DFT results

1. polar orthorhombic HfO₂ (space group Pca2_1) with 6.25% of the cations replaced by La and 6.25% by Nb, (001) thin film under -2% epitaxial strain, equal biaxial, one Hf₂₈La₂Nb₂O₆₄ SQS supercell, single-domain, Cartesian 1 along the longest lattice vector of the polar cell, 3 along +P with fluorite as the zero of polarization: GGA-PBEsol (remark: not checked against measurements) C11 423 GPa, C22 395 GPa, C33 400 GPa, C23 153 GPa, C13 143 GPa, C12 190 GPa
2. polar orthorhombic (Pca21) ZrO2 with Ca on 3.12% of the cation sites and compensating vacancies on 1.56% of the O sites, (111) film at +3% biaxial strain, one quasi-random Zr31CaO63 cell, single domain, axis 1 the long one and 3 along the polarization as counted from fluorite: GGA-PBEsol (remark: not checked against measurements) C11 230 GPa, C22 341 GPa, C33 349 GPa, C23 106 GPa, C13 64 GPa, C12 83 GPa
3. polar orthorhombic Hf₀.₅Zr₀.₅O₂ (space group 29) with a cation-site Ce fraction of 6.25%, cell and ions relaxed to zero stress, single Hf₁₅Zr₁₅Ce₂O₆₄ SQS cell, single-domain state, 1 along the long axis, 3 along P measured from the fluorite phase: DFT-LDA (remark: not checked against measurements) C11 402 GPa, C22 399 GPa, C33 381 GPa, C23 139 GPa, C13 134 GPa, C12 168 GPa
4. polar orthorhombic (Pca21) Hf₀.₅Zr₀.₅O₂ with Zn on 3.12% of the cation sites and compensating vacancies on 1.56% of the O sites, (111) thin film under 0% epitaxial strain, equal biaxial, one Zr₁₆Hf₁₅ZnO₆₃ SQS supercell, single-domain, Cartesian 1 along the longest lattice vector of the polar cell, 3 along +P with fluorite as the zero of polarization: GGA-PBEsol (remark: not checked against measurements) C11 350 GPa, C22 369 GPa, C33 368 GPa, C23 125 GPa, C13 110 GPa, C12 136 GPa
5. wurtzite GaN co-doped with Sr (4.17% of cation sites) and Ti (4.17% of cation sites), unstressed single-domain crystal, disorder represented by a single Ga₄₄Sr₂Ti₂N₄₈ quasirandom cell: r²SCAN+rVV10 (remark: not checked against measurements) C11 326 GPa, C12 135 GPa, C13 105 GPa, C33 350 GPa, C44 86 GPa
6. polar Pca2₁ ZrO₂ with anion-site N at 3.12% and charge-compensating O vacancies at 1.56% of the O sites, (111) film, biaxial misfit strain +2%, Zr₃₂O₆₁N₂ computational cell, one domain, axis 1 longest, P defined relative to fluorite and pointing along axis 3: r²SCAN+rVV10 (remark: not checked against measurements) C11 308 GPa, C22 370 GPa, C33 377 GPa, C23 118 GPa, C13 87 GPa, C12 111 GPa
7. wurtzite AlN with Hf on 6.25% of the cation sites and compensating vacancies on 2.08% of the cation sites, (0001) film at +1% biaxial strain, one quasi-random Al44Hf3N48 cell, single domain: r²SCAN+rVV10 (remark: not checked against measurements) C11 354 GPa, C12 126 GPa, C13 109 GPa, C33 297 GPa, C44 116 GPa
8. wurtzite AlN co-doped with In (4.17% of cation sites) and La (4.17% of cation sites), unstressed single-domain crystal, disorder represented by a single Al₄₄In₂La₂N₄₈ quasirandom cell: DFT-LDA (remark: not checked against measurements) C11 348 GPa, C12 140 GPa, C13 114 GPa, C33 344 GPa, C44 98 GPa
9. wurtzite Al0.67Sc0.33N with Y on 16.7% of the cation sites, (0001) film at -3% biaxial strain, one quasi-random Al24Sc16Y8N48 cell, single domain: r²SCAN (remark: not checked against measurements) C11 264 GPa, C12 154 GPa, C13 131 GPa, C33 219 GPa, C44 69 GPa
10. wurtzite AlN with Y on 8.33% of the cation sites, (0001) film at -2% biaxial strain, one quasi-random Al44Y4N48 cell, single domain: r²SCAN+rVV10 (remark: not checked against measurements) C11 386 GPa, C12 166 GPa, C13 123 GPa, C33 375 GPa, C44 98 GPa
11. In-doped wurtzite ZnO with In on 12.5% of cation sites and charge-compensating vacancies on 6.25% of cation sites, unstressed single-domain crystal, disorder represented by a single Zn₃₉In₆O₄₈ quasirandom cell: GGA-PBEsol (remark: not checked against measurements; the gap is narrow, which makes responses unsure) C11 162 GPa, C12 99 GPa, C13 83 GPa, C33 150 GPa, C44 33 GPa
12. Y-doped wurtzite Al₀.₆₇Sc₀.₃₃N with Y on 8.33% of cation sites, (0001) film, -3% epitaxial strain, one Al₂₈Sc₁₆Y₄N₄₈ SQS supercell, single-domain state: r²SCAN+rVV10 (remark: not checked against measurements) C11 291 GPa, C12 162 GPa, C13 130 GPa, C33 258 GPa, C44 71 GPa
13. polar orthorhombic (Pca21) ZrO₂ with In on 6.25% of the cation sites and compensating vacancies on 1.56% of the O sites, cell and ions relaxed to zero stress, single Zr₃₀In₂O₆₃ SQS cell, single-domain state, 1 along the long axis, 3 along P measured from the fluorite phase: HSE (remark: not checked against measurements) C11 337 GPa, C22 392 GPa, C33 394 GPa, C23 132 GPa, C13 102 GPa, C12 133 GPa
14. Y-doped wurtzite AlN with Y on 8.33% of cation sites, unstressed single-domain crystal, disorder represented by a single Al₄₄Y₄N₄₈ quasirandom cell: r²SCAN+rVV10 (remark: not checked against measurements) C11 358 GPa, C12 142 GPa, C13 116 GPa, C33 329 GPa, C44 109 GPa
15. polar orthorhombic (Pca21) ZrO2 with Pb on 6.25% of the cation sites and compensating vacancies on 3.12% of the O sites, stress-free, one quasi-random Zr30Pb2O62 cell, single domain, axis 1 the long one and 3 along the polarization as counted from fluorite: r²SCAN (remark: not checked against measurements) C11 315 GPa, C22 329 GPa, C33 330 GPa, C23 109 GPa, C13 89 GPa, C12 112 GPa
16. Lu-doped wurtzite GaN with Lu on 33.3% of cation sites, (0001) film, 0% epitaxial strain, one Ga₃₂Lu₁₆N₄₈ SQS supercell, single-domain state: GGA-PBEsol (remark: not checked against measurements) C11 249 GPa, C12 128 GPa, C13 116 GPa, C33 213 GPa, C44 67 GPa
17. polar orthorhombic (Pca21) HfO2 with uncompensated vacancies on 1.56% of the O sites, (111) film at +2% biaxial strain, Hf32O63 cell, single domain, axis 1 the long one and 3 along the polarization as counted from fluorite: DFT-LDA (remark: not checked against measurements) C11 370 GPa, C22 394 GPa, C33 380 GPa, C23 124 GPa, C13 108 GPa, C12 139 GPa
18. Y-doped wurtzite Al₀.₆₇Sc₀.₃₃N with Y on 2.08% of cation sites, unstressed single-domain crystal, disorder represented by a single Al₃₁Sc₁₆YN₄₈ quasirandom cell: GGA-PBEsol (remark: not checked against measurements) C11 289 GPa, C12 147 GPa, C13 133 GPa, C33 180 GPa, C44 96 GPa
19. polar orthorhombic (Pca21) Hf0.5Zr0.5O2 with Nb on 12.5% of the cation sites and N on 6.25% of the anion sites, stress-free, one quasi-random Hf14Zr14Nb4O60N4 cell, single domain, axis 1 the long one and 3 along the polarization as counted from fluorite: HSE (remark: not checked against measurements) C11 352 GPa, C22 414 GPa, C33 413 GPa, C23 134 GPa, C13 98 GPa, C12 128 GPa
20. wurtzite-structure AlN with 6.25% anion-site occupancy by oxygen and 2.08% charge-compensating metal-site vacancies, (0001) film at -1% biaxial strain, Al47N45O3 cell, single domain: r²SCAN (remark: not checked against measurements) C11 408 GPa, C12 147 GPa, C13 104 GPa, C33 393 GPa, C44 114 GPa
21. polar orthorhombic (Pca21) HfO₂ with Ca on 3.12% of the cation sites and compensating vacancies on 1.56% of the O sites, (111) thin film under 0% epitaxial strain, equal biaxial, one Hf₃₁CaO₆₃ SQS supercell, single-domain, Cartesian 1 along the longest lattice vector of the polar cell, 3 along +P with fluorite as the zero of polarization: GGA-PBEsol (remark: not checked against measurements) C11 375 GPa, C22 382 GPa, C33 380 GPa, C23 128 GPa, C13 118 GPa, C12 148 GPa
22. Y-doped wurtzite Al₀.₇₅Sc₀.₂₅N with Y on 16.7% of cation sites, (0001) film, -3% epitaxial strain, one Al₂₈Sc₁₂Y₈N₄₈ SQS supercell, single-domain state: r²SCAN (remark: not checked against measurements) C11 275 GPa, C12 153 GPa, C13 130 GPa, C33 248 GPa, C44 65 GPa
23. Be-substituted wurtzite Al₀.₆₇Sc₀.₃₃N, 6.25% on cation sites, with 2.08% of N sites vacant to compensate, unstressed single-domain crystal, disorder represented by a single Al₂₉Sc₁₆Be₃N₄₇ quasirandom cell: r²SCAN+rVV10 (remark: not checked against measurements) C11 276 GPa, C12 128 GPa, C13 116 GPa, C33 196 GPa, C44 89 GPa
24. wurtzite GaN co-doped with Be (25% of cation sites) and Si (25% of cation sites), unstressed single-domain crystal, disorder represented by a single Ga₂₄Be₁₂Si₁₂N₄₈ quasirandom cell: HSE (remark: not checked against measurements) C11 383 GPa, C12 119 GPa, C13 98 GPa, C33 422 GPa, C44 118 GPa
25. polar orthorhombic (Pca21) HfO₂ with Y on 12.5% of the cation sites and compensating vacancies on 3.12% of the O sites, cell and ions relaxed to zero stress, single Hf₂₈Y₄O₆₂ SQS cell, single-domain state, 1 along the long axis, 3 along P measured from the fluorite phase: DFT-LDA (remark: not checked against measurements) C11 359 GPa, C22 395 GPa, C33 398 GPa, C23 141 GPa, C13 131 GPa, C12 160 GPa
26. wurtzite-structure GaN with 6.25% anion-site occupancy by oxygen and 2.08% charge-compensating metal-site vacancies, unstrained single-domain Ga₄₇N₄₅O₃ supercell: HSE (remark: not checked against measurements) C11 350 GPa, C12 128 GPa, C13 94 GPa, C33 378 GPa, C44 95 GPa
27. polar orthorhombic (Pca21) Hf₀.₅Zr₀.₅O₂ with Ca on 3.12% of the cation sites and compensating vacancies on 1.56% of the O sites, (001) thin film under +2% epitaxial strain, equal biaxial, one Zr₁₆Hf₁₅CaO₆₃ SQS supercell, single-domain, Cartesian 1 along the longest lattice vector of the polar cell, 3 along +P with fluorite as the zero of polarization: DFT-LDA (remark: not checked against measurements) C11 315 GPa, C22 369 GPa, C33 347 GPa, C23 116 GPa, C13 102 GPa, C12 109 GPa
28. Mg-substituted wurtzite Al₀.₆₇Sc₀.₃₃N, 6.25% on cation sites, with 2.08% of N sites vacant to compensate, unstressed single-domain crystal, disorder represented by a single Al₂₉Sc₁₆Mg₃N₄₇ quasirandom cell: DFT-LDA (remark: not checked against measurements) C11 282 GPa, C12 150 GPa, C13 131 GPa, C33 158 GPa, C44 94 GPa
29. orthorhombic (oIII, Pca2_1) HfO₂ with 3.12% of its oxygen sites left vacant without charge compensation, zero external stress, Hf₃₂O₆₂ periodic cell, one domain, index 1 for the long axis and 3 for the polar axis, pointing along P relative to fluorite: r²SCAN (remark: not checked against measurements) C11 386 GPa, C22 402 GPa, C33 381 GPa, C23 127 GPa, C13 110 GPa, C12 148 GPa
30. wurtzite GaN co-doped with Ca (8.33% of cation sites) and Ti (8.33% of cation sites), (0001) film, -2% epitaxial strain, one Ga₄₀Ca₄Ti₄N₄₈ SQS supercell, single-domain state: r²SCAN+rVV10 (remark: not checked against measurements) C11 329 GPa, C12 157 GPa, C13 116 GPa, C33 343 GPa, C44 73 GPa
31. polar orthorhombic (Pca21) ZrO2 with La on 6.25% of the cation sites and compensating vacancies on 1.56% of the O sites, (001) film at -3% biaxial strain, one quasi-random Zr30La2O63 cell, single domain, axis 1 the long one and 3 along the polarization as counted from fluorite: GGA-PBEsol (remark: not checked against measurements) C11 391 GPa, C22 334 GPa, C33 373 GPa, C23 147 GPa, C13 144 GPa, C12 182 GPa
32. polar orthorhombic (Pca21) ZrO2 with N on 3.12% of the anion sites and F on 3.12% of the anion sites, zero external stress, Zr₃₂O₆₀N₂F₂ periodic cell, one domain, index 1 for the long axis and 3 for the polar axis, pointing along P relative to fluorite: DFT-LDA (remark: not checked against measurements) C11 403 GPa, C22 393 GPa, C33 386 GPa, C23 138 GPa, C13 129 GPa, C12 165 GPa